compound & symmetry & system & functional & remark & result \\
\hline
Ga₅InAsSb₅ & P3m1, No. 156 & neutral antimony vacancy (VSb) (site 5 of 5), 36-atom cell & TM & doubtful: the moment doesn't fit the electron count, so bands are partly filled on this k-mesh & computed E_LUMO − E_HOMO 0.000 eV \\
YRu4P12 & Im-3 & - & DFT (PBEsol) & - & volume per atom 15.1 Å^3/atom \\